Computed values

We ran r2SCAN+rVV10 on a single Mn adatom on W(110) under 3% of biaxial compression and found that its d_min(adatom–W) at the lowest-energy adsorption site is 2.60 Å, its adatom height at the lowest-energy site, relative to the outermost atom of the clean surface is 2.09 Å, its net atomic charge from Bader analysis at the most stable site is 0.34 e and its absolute Hirshfeld spin moment of the adatom at its most stable site is 4.26 Bohr magnetons.